Q: What does DFT-HSE06 give for CaMn2O5 (Pmmn) (remark: not the ground state)?
A: The highest spin moment of any atom is 2.856 μB.

Task: estimate the DFT-r2SCAN result for NaAlS2 (R3m).
Answer: E_form -1.3 eV atom⁻¹

Task: estimate the DFT-r2SCAN result for ScAuHg (P4/mmm).
Answer: E_form -0.6 eV atom⁻¹

Task: estimate the BEEF-vdW result for Au4Si3Sb (I4/mmm) (remark: doubtful: it includes the strain energy of another functional's geometry).
Answer: E_form 0.3 eV atom⁻¹

Task: estimate the PBEsol+DMFT result for Hf3FeCo2 (P-3m1) (shear strain of +6.75% between the [11-20] and [1-100] directions).
Answer: long-time d-shell moment in the paramagnet (maximum over sites) 0.483 μB, largest instantaneous d-shell magnetic moment 1.687 μB and m*/m_band 1.656

Task: estimate the DFT (LDA) result for ZrTiSnS6 (R-3) (R-3 order with 100% unlike pairs) (remark: doubtful: it includes the strain energy of another functional's geometry).
Answer: E_form -1.3 eV atom⁻¹

Task: estimate the DFT-HSE06 result for Ca6Mg2CN (P4/mmm) (at 1 GPa).
Answer: calculated VBM–CBM gap 0.0 eV

Q: What does DFT-PBEsol give for Ba2HfS4 (Pbam)?
A: The E_form is -1.9 eV atom⁻¹.